DFT results

- MoIr4Rh2Ga (space group P4/mmm): r²SCAN K<sub>0</sub> 308 GPa
- Sc3CoGa3Sn2 (space group P-62m): GGA-PBEsol K<sub>0</sub> 87 GPa
- monoclinic ordered In<sub>0.1</sub>Ga<sub>0.1</sub>Al<sub>0.8</sub>As<sub>0.8</sub>Sb<sub>0.2</sub> (space group Pm, No. 6): MACE-MPA-0+D3(BJ) (machine-learned potential) K<sub>0</sub> 75 GPa
- chalcopyrite MgSiP2 (space group I-42d): HSE K<sub>0</sub> 80 GPa
- MgHg2S3 (space group Cmc21): PET-MAD-S 1.6 (machine-learned potential) K<sub>0</sub> 55 GPa
- orthorhombic Ti<sub>3</sub>GeC (space group Cmcm, No. 63): SevenNet-l3i5 (machine-learned potential) K<sub>0</sub> 151 GPa
- Mn2CoPtNi8 (space group P2/m): GGA-PBEsol K<sub>0</sub> 208 GPa
- MoRh3Al2 (space group P4/mmm): GGA-PBEsol K<sub>0</sub> 240 GPa
- monoclinic PbCdSn<sub>2</sub>SeS<sub>3</sub> (space group Cm, No. 8): PET-MAD-S 1.6 (machine-learned potential) K<sub>0</sub> 43 GPa
- monoclinic Sr<sub>2</sub>LaTaO<sub>6</sub> (space group C2/m, No. 12): r²SCAN K<sub>0</sub> 135 GPa
- monoclinic ordered Cd<sub>0.2</sub>Hg<sub>0.8</sub>S (space group Cm, No. 8): PET-MAD-S 1.6 (machine-learned potential) K<sub>0</sub> 55 GPa
- orthorhombic ZrTaNbMoS<sub>8</sub> (space group Pmm2, No. 25): r2SCAN+D3(BJ) K<sub>0</sub> 51 GPa
- tetragonal NiZnAs (space group P4/nmm, No. 129): DFT-LDA K<sub>0</sub> 132 GPa
- hexagonal La<sub>3</sub>Co<sub>3</sub>Sb (space group P6<sub>3</sub>/m, No. 176): SevenNet-0 (machine-learned potential) K<sub>0</sub> 50 GPa
- trigonal Sr<sub>3</sub>HfFe<sub>2</sub>O<sub>9</sub> (space group P-3m1, No. 164): SevenNet-0 (machine-learned potential) K<sub>0</sub> 110 GPa
- CoPt4 (space group I4/m): PET-OMat-S (machine-learned potential) K<sub>0</sub> 217 GPa
- Hf2InN (space group R3m): GGA-PBEsol K<sub>0</sub> 155 GPa
- rhombohedral Ba<sub>2</sub>MgAu<sub>6</sub>Al (space group R-3m, No. 166): PET-OMat-S (machine-learned potential) K<sub>0</sub> 53 GPa
- tetragonal HfIr<sub>5</sub>Al<sub>4</sub> (space group P4/mmm, No. 123): GGA-PBEsol K<sub>0</sub> 244 GPa
- orthorhombic Ti<sub>3</sub>SiO<sub>8</sub> (space group Immm, No. 71): GGA-PBEsol K<sub>0</sub> 239 GPa
- orthorhombic In<sub>2</sub>BiTe (space group Cmcm, No. 63): PET-OMat-S (machine-learned potential) K<sub>0</sub> 34 GPa
- rhombohedral HfZrVS<sub>6</sub> (space group R3, No. 146): rVV10 K<sub>0</sub> 40 GPa
- orthorhombic MgHf<sub>2</sub>In<sub>3</sub> (space group Cmmm, No. 65): PET-OMAD-S (machine-learned potential) K<sub>0</sub> 84 GPa
- tetragonal ordered Ba<sub>2</sub>SrAl<sub>0.5</sub>Ga<sub>0.5</sub>O (space group I4/mmm, No. 139): r²SCAN K<sub>0</sub> 37 GPa
- monoclinic Mn<sub>3</sub>FeAl<sub>2</sub>B<sub>4</sub> (space group Cm, No. 8): SevenNet-l3i5 (machine-learned potential) K<sub>0</sub> 225 GPa
- tetragonal BaSr<sub>2</sub>Ca<sub>3</sub> (space group P4/mmm, No. 123): PET-MAD-S 1.6 (machine-learned potential) (remark: doubtful: it relaxed to a cell whose proportions differ from the given one's by over 8%) K<sub>0</sub> 13 GPa
- Mg3Se2Te (space group Cc): GGA-PBEsol K<sub>0</sub> 43 GPa
- fcc La (space group Fm-3m): r²SCAN K<sub>0</sub> 23 GPa [lab value: bulk modulus 24.8 GPa (fcc)]
- trigonal Ba<sub>3</sub>MgZn<sub>5</sub>Sb<sub>6</sub> (space group P31m, No. 157): PET-OMat-S (machine-learned potential) K<sub>0</sub> 39 GPa
- monoclinic In<sub>3</sub>Al<sub>3</sub>GaP<sub>2</sub>As<sub>5</sub> (space group Cm, No. 8): MACE-MPA-0 (machine-learned potential) K<sub>0</sub> 68 GPa
- In5GaP4As2 (space group Cm): MACE-MPA-0 (machine-learned potential) K<sub>0</sub> 65 GPa
- trigonal BaPb<sub>2</sub>S<sub>3</sub> (space group P-3m1, No. 164): GGA-PBEsol K<sub>0</sub> 55 GPa